Computed values

Compound & Case & Theory & Remark & Result \\
\hline
gas-phase dissociation InCl3(NCMe)⁻ (in loosely held pieces) → InCl2(NCMe)⁻ (as loosely held pieces) + Cl & NCMe: acetonitrile & ωB97M-V//ωB97X-D3(BJ) & not checked against measurements & dissociation energy D_0 2.77 eV \\
Br-terminated Si(001)-(2×1) except at the reaction site & reaction SiH3CH3(g) → SiH2CH3* + H* (dissociative adsorption) at the two atoms of one dimer (bare Si and bare Si), 2.36 nm² cell & transition-state theory on r2SCAN+rVV10 & this method missed its lab check on barriers & log10 of the rate constant in s⁻¹ from the adsorbed state at 800 °C 11.4; log10 of the rate constant in s⁻¹ from the adsorbed state at 1000 °C 11.6 \\